BEEF-vdW on rescaled rev-vdW-DF2 geometries predicts that substitutional Ta at a site 3.0 Å below the Mo(100) surface (remark: the same calculation in rev-vdW-DF2 missed its lab check on pure metals) has a reaction energy ΔE for host + Ta(s) → Ta-substituted host + Mo(s) of -0.53 eV and a segregation energy relative to the equivalent site 4.6 Å below the surface (negative if this site is favored) of -0.19 eV.

DFT-r2SCAN predicts that an O atom (bonded to 1 In, 1 Ga and 1 Zn; 3.25 Å from the defect) at an O vacancy (charge +2; the missing O was bonded to 1 Ga and 3 Zn; nearest metals Ga at 2.3 Å, Zn at 2.6 Å, Zn at 3.1 Å, Zn at 3.5 Å and Ga at 3.6 Å) in a-InGaZnO₄ (low density, 5.53 g/cc) (remark: not checked against measurements; a learned potential made the glass; without the cell's charged background, about 0.2 eV higher per unit of positive charge; with the core hole its sign may differ) has an O 1s binding energy shift in the initial-state approximation, relative to the O mean in the pristine film of 0.25 eV and an initial-state O 1s core-level binding energy shift relative to the same atom in the defect-free structure of 0.08 eV.

r²SCAN molecular dynamics gives one impact of a neutral 15 eV Ar atom on Si(100)-(2×1), with one Cl on each dimer atom (incident along the normal, aimed at a point 0.1 Å from the highest atom, which is Cl, on a line that passes 0.10 Å from Cl 1.9 Å above the top and 0.67 Å from Si at the top, slab at 0 K, depths below the host's highest atom, negative above it) (remark: one trajectory, not a mean) a depth of the projectile at t = 1.3 fs of -5.63 Å, a depth of the projectile at t = 8.9 fs of -4.98 Å, a depth of the projectile at t = 16.6 fs of -4.33 Å, a depth of the projectile at t = 25.1 fs of -3.70 Å, a depth of the projectile at t = 29.6 fs of -3.46 Å and a depth of the projectile at t = 62.1 fs of -3.52 Å.

ωB97M-V without VV10//ωB97X-D3(BJ) predicts that gaseous SnMe(NH2)3 (name: triamido(methyl)tin) has a μ_tot of 1.30 D.